[PBEsol] Zn3SeTe2 (C222): mean atomic volume = 23.3 Å^3/atom